* Zr<sub>3</sub>Al (Pm-3m), off-stoichiometric, +0.2 at.% Zr: r2SCAN + transition-state theory with r2SCAN vibrations (remark: this method missed its lab check on diffusion in compounds; leaves out a mechanism that could be faster; a lower path may exist) Arrhenius activation energy at 300 °C of the net-transport (not tracer) diffusivity of whole formula units 4.40 eV, log10 of the net-transport (not tracer) diffusivity of whole formula units in cm²/s at 100 °C -55.2, log10 of the net-transport (not tracer) diffusivity of whole formula units in cm²/s at 300 °C -35.9, log10 of the net-transport (not tracer) diffusivity of whole formula units in cm²/s at 400 °C -30.1, prefactor of the net-transport (not tracer) diffusivity of whole formula units 600 cm²/s, activation volume of the net-transport (not tracer) diffusivity of whole formula units 0.69 atomic volumes
* PtAl<sub>2</sub> (Fm-3m), off-stoichiometric, +0.2 at.% Pt: RPBE + transition-state theory with r2SCAN vibrations (remark: the same calculation in r2SCAN missed its lab check on diffusion in compounds; a lower path may exist) Arrhenius activation energy at 300 °C of the net-transport (not tracer) diffusivity of whole formula units 2.35 eV, log10 of the net-transport (not tracer) diffusivity of whole formula units in cm²/s at 100 °C -34.6, log10 of the net-transport (not tracer) diffusivity of whole formula units in cm²/s at 300 °C -23.5, log10 of the net-transport (not tracer) diffusivity of whole formula units in cm²/s at 400 °C -20.4
* HfSi<sub>2</sub> (Cmcm), off-stoichiometric, +0.2 at.% Si: r2SCAN + transition-state theory with r2SCAN vibrations (remark: this method missed its lab check on diffusion in compounds; a lower path may exist) Arrhenius activation energy at 300 °C of the net-transport (not tracer) diffusivity of whole formula units (along c) 3.56 eV, log10 of the net-transport (not tracer) diffusivity of whole formula units in cm²/s at 100 °C (along c) -49.4, log10 of the net-transport (not tracer) diffusivity of whole formula units in cm²/s at 300 °C (along c) -32.6, log10 of the net-transport (not tracer) diffusivity of whole formula units in cm²/s at 400 °C (along c) -28.0, prefactor of the net-transport (not tracer) diffusivity of whole formula units (along c) 0.05 cm²/s, activation volume of the net-transport (not tracer) diffusivity of whole formula units (along c) 1.12 atomic volumes
* Al<sub>3</sub>Zr (I4/mmm), tI16 (D0_23) structure, exact stoichiometry: PBEsol + transition-state theory with r2SCAN vibrations (remark: the same calculation in r2SCAN missed its lab check on diffusion in compounds; may not be converged with the cell's size; a lower path may exist) Arrhenius activation energy at 300 °C of the net-transport (not tracer) diffusivity of whole formula units (along c) 5.34 eV, log10 of the net-transport (not tracer) diffusivity of whole formula units in cm²/s at 100 °C (along c) -70.9, log10 of the net-transport (not tracer) diffusivity of whole formula units in cm²/s at 300 °C (along c) -45.8, log10 of the net-transport (not tracer) diffusivity of whole formula units in cm²/s at 400 °C (along c) -38.8
* VSi<sub>2</sub> (P6<sub>2</sub>22), off-stoichiometric, +0.2 at.% V: r2SCAN + transition-state theory with r2SCAN vibrations (remark: this method missed its lab check on diffusion in compounds; leaves out a mechanism that could be faster; a lower path may exist) Arrhenius activation energy at 300 °C of the net-transport (not tracer) diffusivity of whole formula units (along c) 5.56 eV, log10 of the net-transport (not tracer) diffusivity of whole formula units in cm²/s at 100 °C (along c) -75.3, log10 of the net-transport (not tracer) diffusivity of whole formula units in cm²/s at 300 °C (along c) -49.1, log10 of the net-transport (not tracer) diffusivity of whole formula units in cm²/s at 400 °C (along c) -41.8, prefactor of the net-transport (not tracer) diffusivity of whole formula units (along c) 0.7 cm²/s, activation volume of the net-transport (not tracer) diffusivity of whole formula units (along c) 0.61 atomic volumes
* Pt2Al3 (P-3m1), stoichiometric crystal: PBEsol + transition-state theory with r2SCAN vibrations (remark: the same calculation in r2SCAN missed its lab check on diffusion in compounds; a lower path may exist) Arrhenius activation energy at 300 °C of the net-transport (not tracer) diffusivity of whole formula units (along c) 4.31 eV, log10 of the net-transport (not tracer) diffusivity of whole formula units in cm²/s at 100 °C (along c) -57.5, log10 of the net-transport (not tracer) diffusivity of whole formula units in cm²/s at 300 °C (along c) -37.2, log10 of the net-transport (not tracer) diffusivity of whole formula units in cm²/s at 400 °C (along c) -31.6
* RhSi (P2<sub>1</sub>3), off-stoichiometric, +0.2 at.% Si: PBEsol + transition-state theory with r2SCAN vibrations (remark: the same calculation in r2SCAN missed its lab check on diffusion in compounds; a lower path may exist) Arrhenius activation energy at 300 °C of the net-transport (not tracer) diffusivity of whole formula units 3.33 eV, log10 of the net-transport (not tracer) diffusivity of whole formula units in cm²/s at 100 °C -44.0, log10 of the net-transport (not tracer) diffusivity of whole formula units in cm²/s at 300 °C -27.9, log10 of the net-transport (not tracer) diffusivity of whole formula units in cm²/s at 400 °C -23.7
* Ti<sub>5</sub>Si<sub>3</sub> (P6<sub>3</sub>/mcm), ideal stoichiometry: RPBE + transition-state theory with r2SCAN vibrations (remark: the same calculation in r2SCAN missed its lab check on diffusion in compounds; a lower path may exist) Arrhenius activation energy at 300 °C of the net-transport (not tracer) diffusivity of whole formula units (along c) 3.84 eV, log10 of the net-transport (not tracer) diffusivity of whole formula units in cm²/s at 100 °C (along c) -50.8, log10 of the net-transport (not tracer) diffusivity of whole formula units in cm²/s at 300 °C (along c) -32.7, log10 of the net-transport (not tracer) diffusivity of whole formula units in cm²/s at 400 °C (along c) -27.7
* Os<sub>2</sub>Al<sub>3</sub> (I4/mmm), off-stoichiometric, +0.2 at.% Os: PBEsol + transition-state theory with r2SCAN vibrations (remark: the same calculation in r2SCAN missed its lab check on diffusion in compounds; a lower path may exist; uses lower magnetic states in which it wasn't relaxed) Arrhenius activation energy at 300 °C of the net-transport (not tracer) diffusivity of whole formula units (along c) 4.08 eV, log10 of the net-transport (not tracer) diffusivity of whole formula units in cm²/s at 100 °C (along c) -56.8, log10 of the net-transport (not tracer) diffusivity of whole formula units in cm²/s at 300 °C (along c) -37.6, log10 of the net-transport (not tracer) diffusivity of whole formula units in cm²/s at 400 °C (along c) -32.2
* Al<sub>5</sub>W (P6<sub>3</sub>22), off-stoichiometric, +0.2 at.% W: RPBE + transition-state theory with r2SCAN vibrations (remark: the same calculation in r2SCAN missed its lab check on diffusion in compounds; a lower path may exist) Arrhenius activation energy at 300 °C of the net-transport (not tracer) diffusivity of whole formula units (along c) 2.90 eV, log10 of the net-transport (not tracer) diffusivity of whole formula units in cm²/s at 100 °C (along c) -42.0, log10 of the net-transport (not tracer) diffusivity of whole formula units in cm²/s at 300 °C (along c) -28.3, log10 of the net-transport (not tracer) diffusivity of whole formula units in cm²/s at 400 °C (along c) -24.5
* TiSi<sub>2</sub> (Fddd), 0.2 at% Si above stoichiometry, a = short axis, b = intermediate axis, c = long axis: RPBE + transition-state theory with r2SCAN vibrations (remark: the same calculation in r2SCAN missed its lab check on diffusion in compounds; leaves out a mechanism that could be faster; a lower path may exist) Arrhenius activation energy at 300 °C of the net-transport (not tracer) diffusivity of whole formula units (along c) 4.00 eV, log10 of the net-transport (not tracer) diffusivity of whole formula units in cm²/s at 100 °C (along c) -55.6, log10 of the net-transport (not tracer) diffusivity of whole formula units in cm²/s at 300 °C (along c) -36.7, log10 of the net-transport (not tracer) diffusivity of whole formula units in cm²/s at 400 °C (along c) -31.5
* CuAl2 (I4/mcm), 0.2 at.% excess Al: PBEsol + transition-state theory with r2SCAN vibrations (remark: the same calculation in r2SCAN missed its lab check on diffusion in compounds; a lower path may exist) Arrhenius activation energy at 300 °C of the net-transport (not tracer) diffusivity of whole formula units (in the basal plane) 2.11 eV, log10 of the net-transport (not tracer) diffusivity of whole formula units in cm²/s at 100 °C (in the basal plane) -28.6, log10 of the net-transport (not tracer) diffusivity of whole formula units in cm²/s at 300 °C (in the basal plane) -18.8, log10 of the net-transport (not tracer) diffusivity of whole formula units in cm²/s at 400 °C (in the basal plane) -16.1
* Ni<sub>5</sub>Al<sub>3</sub> (Cmmm), off-stoichiometric with 0.2 at% extra Al, axes chosen so that a < b: PBEsol + transition-state theory with r2SCAN vibrations (remark: the same calculation in r2SCAN missed its lab check on diffusion in compounds; a lower path may exist) Arrhenius activation energy at 300 °C of the net-transport (not tracer) diffusivity of whole formula units (along c) 2.85 eV, log10 of the net-transport (not tracer) diffusivity of whole formula units in cm²/s at 100 °C (along c) -39.9, log10 of the net-transport (not tracer) diffusivity of whole formula units in cm²/s at 300 °C (along c) -26.8, log10 of the net-transport (not tracer) diffusivity of whole formula units in cm²/s at 400 °C (along c) -23.0
* LuSi (Cmcm), stoichiometric crystal: PBEsol + transition-state theory with r2SCAN vibrations (remark: the same calculation in r2SCAN missed its lab check on diffusion in compounds; a lower path may exist) Arrhenius activation energy at 300 °C of the net-transport (not tracer) diffusivity of whole formula units (along c) 4.51 eV, log10 of the net-transport (not tracer) diffusivity of whole formula units in cm²/s at 100 °C (along c) -61.5, log10 of the net-transport (not tracer) diffusivity of whole formula units in cm²/s at 300 °C (along c) -40.2, log10 of the net-transport (not tracer) diffusivity of whole formula units in cm²/s at 400 °C (along c) -34.3
* Rh2Si (Pnma), stoichiometric crystal: PBEsol + transition-state theory with r2SCAN vibrations (remark: the same calculation in r2SCAN missed its lab check on diffusion in compounds; a lower path may exist) Arrhenius activation energy at 300 °C of the net-transport (not tracer) diffusivity of whole formula units (along a) 4.48 eV, log10 of the net-transport (not tracer) diffusivity of whole formula units in cm²/s at 100 °C (along a) -59.5, log10 of the net-transport (not tracer) diffusivity of whole formula units in cm²/s at 300 °C (along a) -38.5, log10 of the net-transport (not tracer) diffusivity of whole formula units in cm²/s at 400 °C (along a) -32.7
* NbSi<sub>2</sub> (P6<sub>2</sub>22), off-stoichiometric, +0.2 at.% Nb: PBEsol + transition-state theory with r2SCAN vibrations (remark: the same calculation in r2SCAN missed its lab check on diffusion in compounds; a lower path may exist) Arrhenius activation energy at 300 °C of the net-transport (not tracer) diffusivity of whole formula units (along c) 2.23 eV, log10 of the net-transport (not tracer) diffusivity of whole formula units in cm²/s at 100 °C (along c) -33.1, log10 of the net-transport (not tracer) diffusivity of whole formula units in cm²/s at 300 °C (along c) -22.6, log10 of the net-transport (not tracer) diffusivity of whole formula units in cm²/s at 400 °C (along c) -19.7
* AuAl (P2<sub>1</sub>/m), off-stoichiometric, +0.2 at.% Al, cell angle beta = 92 deg: RPBE + transition-state theory with r2SCAN vibrations (remark: the same calculation in r2SCAN missed its lab check on diffusion in compounds; a lower path may exist) Arrhenius activation energy at 300 °C of the net-transport (not tracer) diffusivity of whole formula units (across (001)) 1.71 eV, log10 of the net-transport (not tracer) diffusivity of whole formula units in cm²/s at 100 °C (across (001)) -22.0, log10 of the net-transport (not tracer) diffusivity of whole formula units in cm²/s at 300 °C (across (001)) -15.0, log10 of the net-transport (not tracer) diffusivity of whole formula units in cm²/s at 400 °C (across (001)) -12.8
* RuAl (Pm-3m), off-stoichiometric, +0.2 at.% Ru: r2SCAN + transition-state theory with r2SCAN vibrations (remark: this method missed its lab check on diffusion in compounds; uses lower magnetic states in which it wasn't relaxed; a lower path may exist) Arrhenius activation energy at 300 °C of the net-transport (not tracer) diffusivity of whole formula units 4.71 eV, log10 of the net-transport (not tracer) diffusivity of whole formula units in cm²/s at 100 °C -64.6, log10 of the net-transport (not tracer) diffusivity of whole formula units in cm²/s at 300 °C -42.7, log10 of the net-transport (not tracer) diffusivity of whole formula units in cm²/s at 400 °C -36.5, prefactor of the net-transport (not tracer) diffusivity of whole formula units 0.05 cm²/s, activation volume of the net-transport (not tracer) diffusivity of whole formula units 0.82 atomic volumes
* CoSi<sub>2</sub> (Fm-3m), off-stoichiometric, +0.2 at.% Si: PBEsol + transition-state theory with r2SCAN vibrations (remark: the same calculation in r2SCAN missed its lab check on diffusion in compounds; a lower path may exist) Arrhenius activation energy at 300 °C of the net-transport (not tracer) diffusivity of whole formula units 2.93 eV
* HfAl (Cmcm), off-stoichiometric, +0.2 at.% Hf: RPBE + transition-state theory with r2SCAN vibrations (remark: the same calculation in r2SCAN missed its lab check on diffusion in compounds; a lower path may exist) Arrhenius activation energy at 300 °C of the net-transport (not tracer) diffusivity of whole formula units (along a) 3.00 eV, log10 of the net-transport (not tracer) diffusivity of whole formula units in cm²/s at 100 °C (along a) -43.0, log10 of the net-transport (not tracer) diffusivity of whole formula units in cm²/s at 300 °C (along a) -28.8, log10 of the net-transport (not tracer) diffusivity of whole formula units in cm²/s at 400 °C (along a) -24.9
* Zr2Si (I4/mcm), 0.2 at.% excess Zr: RPBE + transition-state theory with r2SCAN vibrations (remark: the same calculation in r2SCAN missed its lab check on diffusion in compounds; a lower path may exist) Arrhenius activation energy at 300 °C of the net-transport (not tracer) diffusivity of whole formula units (in the basal plane) 5.26 eV, log10 of the net-transport (not tracer) diffusivity of whole formula units in cm²/s at 100 °C (in the basal plane) -71.4, log10 of the net-transport (not tracer) diffusivity of whole formula units in cm²/s at 300 °C (in the basal plane) -46.5, log10 of the net-transport (not tracer) diffusivity of whole formula units in cm²/s at 400 °C (in the basal plane) -39.7